Formula	Case	Theory	Remark	Spin-up minus spin-down s-electron count in the atomic PAW sphere [electrons]	Atomic p spin population (PAW sphere) [electrons]	n_d↑ − n_d↓ in the atom's PAW sphere [electrons]
a-InGaZnO4 obtained at a quenching rate of 270 K ps⁻¹	Ga atom (neighbours O at 1.82, 1.85, 1.86 and 1.91 Å; nearest metal In at 3.04 Å; 2.4 Å from the defect) at interstitial H (charge 0; as H on metal; nearest metals Zn at 1.7 Å, Ga at 2.4 Å, Zn at 2.5 Å, Ga at 2.8 Å and In at 3.0 Å)	LAK on r2SCAN geometries	a learned potential made the glass; the structure isn't a minimum in HSE06; this form is never the stable one in HSE06	-0.003	-0.003	0.002